Calculated properties

At the PBE level, a (1 0 0)-oriented surface of AsNbP (space group C2/m) (4.0 Å thick film) shows a mean distance to the nearest neighbour of 2.539 Å, a distance between the film's outermost nuclei of 1.853 Å and a shortest distance between two atoms of 2.484 Å.
According to PBE, neutral interstitial Li (Li_i) in Ga3InSb4 (space group P-43m) (simulation box of 32 atoms) has a largest shift of a host atom of 0.078 Å.
At the HSE06@PBE level, a (11-20)-oriented surface of CaF2HfO2 (space group R3m) (5.6 Å thick film) shows a calculated smallest direct gap of 6.074 eV.
At the PBEsol level, a sheet of SnSeTe shows a density of states within about 0.4 eV of the Fermi level of 0.370 states/eV per atom.
At the MACE-MPA-0 (machine-learned potential) level, Al2BGaIn4Sb8 (space group Cm) shows a volume of 31.4 Å³/atom.
According to rev-vdW-DF2, PbSnBr4 (space group C2/m) has a volume of 34.9 Å³/atom.
At the optB88-vdW level, Ag2Sc (space group I4/mmm) shows a formation energy of -0.35 eV/atom.
At the PBE level, the (010) surface of Ga3AlAs4 (space group Cm) (6.1 Å film) shows a mean distance to the nearest neighbour of 2.471 Å, a distance between the film's outermost nuclei of 4.511 Å and a shortest distance between two atoms of 2.440 Å.
At the r2SCAN level, a (0 1 0)-oriented surface of CN2Nb3 (space group Amm2) (9.1 Å thick film) shows a work function of 4.25 eV.
According to HSE06+D3(BJ)-ATM, a neutral O vacancy (site 7 of 8) in Al2TaVO8 (space group Cm) (36-atom cell) (remark: doubtful) has a calculated widest gap near the Fermi level of 1.349 eV.
According to PET-OMAD-S (machine-learned potential), Al2C2HfNb3 (space group P3m1) has a bulk modulus of 152 GPa.
According to PBE, a (0 1 0)-oriented surface of Pb3Se2Te (space group P2_1/m) (8.8 Å thick film) has an ionization potential of 4.70 eV.
According to PBE0, a neutral Te vacancy (VTe) (site 3 of 3) in MoSTe3W (space group P3m1) (simulation box of 24 atoms) (remark: doubtful: the moment doesn't fit the electron count, so bands are partly filled on this k-mesh) has a calculated gap between filled and empty levels of 0.000 eV, a net spin moment of the cell of 0.500 μB and a largest spin moment on one atom of 0.288 μB.
At the vdW-DF-C09 level, AlHf5N8 (space group I-4m2) (distant dopant pair) (remark: doubtful: the moment doesn't fit the electron count, so bands are partly filled on this k-mesh) shows a calculated widest gap near the Fermi level of 1.113 eV and a calculated gap between filled and empty levels of 0.000 eV.
According to PBE, the (010) surface of Hf2TiCN2 (space group Imm2) (6.8 Å film) has a work function of 2.77 eV.
At the HSE06@PBE level, a (1 1 0)-oriented surface of chalcopyrite AgAlSe2 (10.4 Å thick film) shows an ionization potential of 6.50 eV.